Sr2IrO4 [I4/mmm], (101) surface, ending in half a plane of Sr over O
functional: r²SCAN
work function: 2.10 eV

orthorhombic Ba2Si [Pnma, orthorhombic], (100) face, outermost layer Ba, subsurface Ba and 2 Si, from the bulk band edges
functional: HSE
remark: The ionisation energy lies outside the usual range, so it may be wrong
electron affinity: 1.54 eV

monoclinic Ag2HgGeS4 [Pc, monoclinic], Hg on the Ag site, 2a position with (x, y, z) = (0.23, 0.32, 0.75)
functional: HSE
transition level above valence band (+1/0): 1.52 eV
transition level below conduction band (+1/0): 0.01 eV

CdSnSbP [Cc], (11-1) surface, ending in half a plane of Sb over Cd, from the bulk band edges
functional: HSE
electron affinity: 4.47 eV

tetragonal LaIrAs [I41md, tetragonal], (112) face, outermost layer Ir, subsurface La
functional: r²SCAN
work function: 3.47 eV

monoclinic ZrO2, complex of a F interstitial and Nb at the Zr position
functional: HSE
remark: Nb_Zr–F_i can rearrange into a lower defect; the host may rearrange around F_i(0); F_i can rearrange into a lower defect
binding energy (positive if they attract) (between neutral defects): 2.77 eV

cubic Ti2C, (111) face, outermost layer C, subsurface 4 Ti and, on the other side, outermost layer 4 Ti, subsurface 3 C
functional: r²SCAN
mean surface energy: 2.73 J/m²
mean tensile surface stress averaged over directions: 0.9 N/m

baddeleyite-type HfO2, complex of a missing O atom and Ba at the Hf position
functional: HSE
remark: at or just beyond a band edge in HSE06
transition level above valence band (-3/-4): 5.89 eV
transition level below conduction band (-3/-4): -0.20 eV

monoclinic AgBS2 [C2/c, monoclinic], (13-1) face, outermost layer S, subsurface B
functional: r²SCAN+rVV10
tensile surface stress averaged over directions: 0.3 N/m

EuCuTeF [P4/nmm], (102) surface, ending in CuF over Te, from the bulk band edges
functional: HSE
electron affinity: 2.00 eV

Pb3SnBr8 [R-3m]
functional: HSE
computed layer band gap: 3.06 eV

tetragonal HfSiO4 [I41/amd, tetragonal], oxygen–hafnium divacancy
functional: HSE
remark: the host may rearrange around v_Hf–v_O(+3); v_Hf–v_O(+3) may not be converged; the host may rearrange around v_Hf–v_O(+2)
transition level above valence band (+3/+2): 0.51 eV
transition level below conduction band (+3/+2): 6.73 eV

YbTaO4 [P2/c], (001) surface, ending in half a plane of O over O, YbTa, O and 2 O, from the bulk band edges
functional: HSE
ionization potential: 8.82 eV

ZnTa2O6 [Pbcn], Ti on Ta's site, site 4c at 0 0.78 0.25, in the growth that favours it most
functional: r²SCAN with HSE06 band edges
remark: further charges may be stable
formation energy with Fermi level at valence band top (charge -1): 2.58 eV
formation energy with Fermi level at valence band top (charge -2): 6.70 eV

La4Cu6MnS10 [P-1], (1-13) surface, ending in half a plane of S over half a plane of S and La, from the bulk band edges
functional: HSE
electron affinity: 3.12 eV

orthorhombic BaSbO2Cl [Cmcm, orthorhombic], Cl on the O site
functional: r²SCAN with HSE06 band edges
unpaired electrons (charge +1): 0.00
unpaired electrons (charge 0): 1
unpaired electrons (charge -1): 0.00